Task: estimate the r2SCAN result for SrCaVTaO6 in Pmmm.
Answer: density of states within about 0.4 eV of the Fermi energy 0.157 states/eV per atom, spin polarisation of the electronic states near the Fermi level 95.64 % and largest atomic spin magnetic moment 1.750 μB

Q: What does rev-vdW-DF2 give for TaMoTe4 in P-6m2 (remark: doubtful: the average over energy may be far from the value at the Fermi level itself, and can even change the other way)?
A: The density of states within about 0.4 eV of the Fermi energy is 0.445 states/eV per atom.

Task: estimate the PBEsol result for Vac_Ga⁰ (next to 5 Al and 7 Ga) in AlGa in Pm (32-atom supercell).
Answer: density of states within about 0.4 eV of the Fermi energy 0.371 states/eV per atom

Task: estimate the PBE result for VWN2 in Pmm2.
Answer: density of states within about 0.4 eV of the Fermi energy 0.445 states/eV per atom

Q: What does PBEsol give for a neutral W vacancy in Hf3WC4 in R-3m (32-atom cell)?
A: The density of states within about 0.4 eV of the Fermi energy is 0.250 states/eV per atom.

Task: estimate the PBE+D3(BJ) result for Vac_Mo⁰ (site 1 of 2) in ReMo2WS8 in Pmm2 (24-atom supercell) (remark: doubtful).
Answer: density of states within about 0.4 eV of the Fermi energy 0.560 states/eV per atom

Task: estimate the PBE result for InZrHf6N8 in Fm-3m.
Answer: density of states within about 0.4 eV of the Fermi energy 0.296 states/eV per atom

Task: estimate the PBE+D3(BJ) result for In substituting for Pt in 1T-PtSe2 in P-3m1 (under +2.4% of biaxial strain in the (0001) plane, 1 in 9).
Answer: density of states within about 0.4 eV of the Fermi energy 0.322 states/eV per atom

Task: estimate the r2SCAN result for Vac_Hf⁰ in HfTi2CN2 in P-3m1 (24-atom supercell).
Answer: density of states within about 0.4 eV of the Fermi energy 0.210 states/eV per atom

Task: estimate the r2SCAN result for Zr_Ti in L12 Zn3Ti (Zr doping level: 25%).
Answer: density of states within about 0.4 eV of the Fermi energy 0.651 states/eV per atom

Task: estimate the PBE result for Hf2Ta3Nb3C8 in P1.
Answer: density of states within about 0.4 eV of the Fermi energy 0.314 states/eV per atom

Q: What does PBE give for Sn substituting for Sb in La4BiSb in I4mm (1 in 5)?
A: The density of states within about 0.4 eV of the Fermi energy is 1.230 states/eV per atom.

Task: estimate the PBE result for In substituting for Ag in NaAg2 in P6/mmm (1 in 18).
Answer: density of states within about 0.4 eV of the Fermi energy 0.267 states/eV per atom

Q: What does rSCAN give for vanadium(IV) carbide (VC) in Immm?
A: The density of states within about 0.4 eV of the Fermi energy is 0.550 states/eV per atom.

Task: estimate the PBEsol result for As_Si (next to 2 Si, 3 Ti and 4 Zr) in TiZrSi2 in Pmc21 (1 out of 16).
Answer: density of states within about 0.4 eV of the Fermi energy 0.375 states/eV per atom

Task: estimate the r2SCAN result for a neutral H interstitial in TiGeSi in Fdd2 (36-atom cell).
Answer: density of states within about 0.4 eV of the Fermi energy 0.315 states/eV per atom

Task: estimate the MS2 result for Ti substituting for Nb (site 2 of 3) in TaNb5N6 in P-6m2 (6.67% Ti).
Answer: density of states within about 0.4 eV of the Fermi energy 0.211 states/eV per atom

Q: What does PBEsol give for Mn_Nb in Nb2TaP3 in P-6m2 (1 out of 8)?
A: The density of states within about 0.4 eV of the Fermi energy is 0.330 states/eV per atom, the spin polarisation of the electronic states near the Fermi level is 13.53 %, the net spin magnetization integrated over the cell is 1.324 μB and the largest atomic spin magnetic moment is 1.697 μB.

Q: What does PBE+D3(BJ) give for copper(II) aluminate (CuAl2O4) in Fd-3m (remark: doubtful)?
A: The density of states within about 0.4 eV of the Fermi energy is 0.446 states/eV per atom and the spin polarisation of the electronic states near the Fermi level is -76.98 %.

Task: estimate the vdW-DF-cx result for lithium nitridoferrate(III) (Li3FeN2) in C2/c.
Answer: density of states within about 0.4 eV of the Fermi energy 0.386 states/eV per atom, spin polarisation of the electronic states near the Fermi level -27.16 % and largest atomic spin magnetic moment 0.512 μB

Task: estimate the PBEsol result for Nb_V (site 7 of 7) in Al4V7TiC4 in Pm (Nb doping level: 7.14%).
Answer: density of states within about 0.4 eV of the Fermi energy 0.519 states/eV per atom

Q: What does PW91 give for Co substituting for Ag in AgIn3 in P63/mmc (1 in 6)?
A: The density of states within about 0.4 eV of the Fermi energy is 0.470 states/eV per atom.

Task: estimate the PBEsol result for Zn_Al in SnAlZr6 in Pm-3 (1 out of 4).
Answer: density of states within about 0.4 eV of the Fermi energy 1.162 states/eV per atom

Task: estimate the LDA result for Ru3Mo in Fm-3m.
Answer: density of states within about 0.4 eV of the Fermi energy 1.894 states/eV per atom and largest atomic spin magnetic moment 0.000 μB